Computed values

- Ni3Au (I4/mmm): HSE12s calculated Eg 0.00 eV
- Ba2Mg2AsSbF2 (P4mm, tetragonal): DFT-PBEsol average volume per atom 23.9 Å³/atom
- TiNb3Co8Al4 (Pm-3m, cubic): SCAN+rVV10 net spin moment 0.44 μ_B/atom
- Hf5Sb4 (P6_3/mcm, hexagonal): DFT-HSE06 average volume per atom 21.6 Å³/atom
- CoAg2Ni6Cu6 (Fmm2, orthorhombic): DFT-r2SCAN electronic density of states near the Fermi level (within about 0.4 eV) 0.707 states/eV per atom, spin polarisation near the Fermi level -57.42 %, maximum site-projected spin moment 1.944 μB
- Ga4Al3P3Sb4 (R3m, rhombohedral): SevenNet-0 (machine-learned potential) (remark: without LO-TO splitting) highest Γ-point phonon frequency 406 1/cm
- HgMnTe2 (P3m1): vdW-DF2 (remark: not the ground state) formation enthalpy -0.05 eV/atom
- CdMn2O4 (Imma): MS1 maximum site-projected spin moment 4.414 μB